[DFT (r2SCAN)] diamond cubic Si, Ag substitutional (AgSi), charge +1 (remark: rough, as its electronic state depends on the k-points): dNN(Ag–Si) = 2.41 Å, silver–silicon separation for the 2nd to 3rd closest neighbouring silicon atoms = 2.46 Å, separation between silver and its 4th closest neighboring silicon atom = 2.50 Å